{"compound": "4H-Ag", "system": "+1% equibiaxial strain in (0001)", "method": "DFT-r2SCAN", "strain along the (0001) plane normal [%]": -0.809}
{"compound": "hexagonal GeC", "space_group": "No. 187", "system": "-2% equibiaxial strain in (0001)", "method": "DFT-r2SCAN", "strain along the (0001) plane normal [%]": 0.343}
{"compound": "trigonal SrCaNI", "space_group": "No. 164", "system": "-1.5% equibiaxial strain in (0001)", "method": "DFT-r2SCAN", "strain along the (0001) plane normal [%]": 0.747}
{"compound": "trigonal GeSi2", "space_group": "No. 164", "system": "-3% equibiaxial strain in (0001)", "method": "DFT-r2SCAN", "strain along the (0001) plane normal [%]": 1.216}